compound & symmetry & method & ΔHf [eV per atom] \\
\hline
AlAuO6W & No. 51 & r²SCAN & -1.91 \\
CaAg2VO4 & P-1 & r²SCAN+U & -2.02 \\
Al4C2Ge & No. 62 & r²SCAN & -0.10 \\
Ni4O15Sr8 & No. 47 & r²SCAN & -2.26 \\